Computed values

When Cu2 La1 Ni2 Sc1 [#164] is calculated with r²SCAN, the density of states within about 0.4 eV of the Fermi level is 0.615 states/eV per atom and the energy of mixing from LaScCu4 and LaScNi4 in the P6/mmm structure is -4.100 meV/atom. When S_Ge^{0} in Ge2 P1 S3 Sc6 [#12] (36-atom supercell) is calculated with r²SCAN, the density of states within about 0.4 eV of the Fermi level is 0.290 states/eV per atom. We ran r²SCAN on C1 Co1 La1 [#131] (remark: doubtful: the k-mesh, or the interpolation on it, may be too coarse) and found that its density of states within about 0.4 eV of the Fermi level is 0.659 states/eV per atom. When v_Pd^{0} (next to 8 Pd and 4 Zn) in Pd6 Ta1 Zn1 [#123] (32-atom supercell) is calculated with GGA-PBEsol, the density of states within about 0.4 eV of the Fermi level is 0.475 states/eV per atom. We ran r²SCAN on Au1 Ba2 Cu1 [#38] and found that its density of states within about 0.4 eV of the Fermi level is 0.703 states/eV per atom. When Bi_Hf in Hf1 Te1 [#129] (1 out of 16) is calculated with DFT-LDA, the density of states within about 0.4 eV of the Fermi level is 0.586 states/eV per atom. When Pd1 S8 Ti4 [#12] is calculated with TM, the density of states within about 0.4 eV of the Fermi level is 0.368 states/eV per atom. We ran AM05 on v_Si^{0} (site 5 of 9) in Co4 Ni1 Si9 W1 [#160] (45-atom supercell) and found that its density of states within about 0.4 eV of the Fermi level is 0.320 states/eV per atom. We ran r²SCAN on v_La^{0} (site 1 of 2) in Ba1 La5 S8 [#82] (28-atom supercell) (remark: doubtful: the cell, or its vacuum, may be too small for this result) and found that its density of states within about 0.4 eV of the Fermi level is 0.511 states/eV per atom. When v_Ta^{0} in Bi1 Pd6 Ta1 [#123] (32-atom supercell) is calculated with HSE, the density of states within about 0.4 eV of the Fermi level is 0.307 states/eV per atom. When Nb3Cr [C2/m] is calculated with r²SCAN, the density of states within about 0.4 eV of the Fermi level is 1.026 states/eV per atom, the shear modulus (Hill average) is 37.97 GPa, the Young's modulus (Hill average) is 106.7 GPa, the Poisson's ratio (Hill average) is 0.405, the longitudinal speed of sound in a polycrystal is 5.333 km/s and the transverse speed of sound in a polycrystal is 2.131 km/s. When Va_Ga^{0} (4-fold site) in Ga2 O4 V1 [#74] (28-atom supercell) is calculated with AM05, the density of states within about 0.4 eV of the Fermi level is 0.479 states/eV per atom, the net spin moment of the cell is 0.015 μB and the largest spin moment on one atom is 1.792 μB. When As1 Hf1 P1 Zr1 [#160] is calculated with GGA-PBEsol, the density of states within about 0.4 eV of the Fermi level is 0.207 states/eV per atom. We ran r²SCAN on Cr2 N6 Nb1 Ti3 [#156] and found that its density of states within about 0.4 eV of the Fermi level is 0.340 states/eV per atom, its spin polarisation near the Fermi level is -5.47 % and its largest spin moment on one atom is 2.479 μB. We ran r²SCAN on SrPtAlGaSi [C2] and found that its density of states within about 0.4 eV of the Fermi level is 0.350 states/eV per atom and its energy of mixing from SrPtAl2Si and SrPtGa2Si in the I4mm structure is 7.733 meV/atom. When Pd3 Ti1 V5 [#42] is calculated with HSE, the density of states within about 0.4 eV of the Fermi level is 0.912 states/eV per atom. When Cu3 Ni1 Pd1 Sc1 [#160] is calculated with GGA-PBEsol, the density of states within about 0.4 eV of the Fermi level is 0.470 states/eV per atom and the energy of mixing from ScPdNi4 and ScPdCu4 in the F-43m structure is -12.40 meV/atom. When Rb_Sr in orthorhombic SrCuO2 (1 out of 8) is calculated with BEEF-vdW, the density of states within about 0.4 eV of the Fermi level is 0.173 states/eV per atom. When v_W^{0} (site 2 of 2) in C5 Ta2 W3 [#38] (30-atom supercell) is calculated with DFT-LDA, the density of states within about 0.4 eV of the Fermi level is 0.441 states/eV per atom. When a neutral Nb vacancy in Ti2NbZn [P4/mmm] (32-atom cell) is calculated with DFT-LDA, the density of states within about 0.4 eV of the Fermi level is 1.141 states/eV per atom. We ran r²SCAN on v_Al^{0} (next to 8 Ag and 4 Al) in Ag2 Al5 [#139] (35-atom supercell) (remark: doubtful) and found that its density of states within about 0.4 eV of the Fermi level is 0.304 states/eV per atom. We ran MS-PBEl on Sb_Nb (site 2 of 2) in Mo1 Nb2 S8 Ta1 [#1] (1 out of 4) and found that its density of states within about 0.4 eV of the Fermi level is 0.488 states/eV per atom. When Au1 Bi1 In1 [#156] is calculated with MS-PBEl, the density of states within about 0.4 eV of the Fermi level is 0.388 states/eV per atom. When B2 Mo5 P1 [#69] is calculated with vdW-DF3-opt1, the density of states within about 0.4 eV of the Fermi level is 0.656 states/eV per atom.